DFT results

Q: What does DFT (PBEsol) give for Sr₃AlNbO₇ (I4mm)?
A: The lattice parameter a is 3.895 Å, the length of lattice vector c is 20.57 Å, the density is 5.266 g/cm3, the mean NN distance is 2.072 Å, the smallest first-neighbour distance of niobium is 1.898 Å and the d_max from Nb to its first coordination shell is 2.036 Å.